DFT results

Crystal & Theory & Remark & Reaction energy for separately adsorbed reactants and products [eV] \\
\hline
the reaction CH3CH2CHCH2* → CH3CHCHCH2* + H* on Ru(10-11) & r2SCAN+rVV10//rev-vdW-DF2 & not checked against measurements & -0.70 \\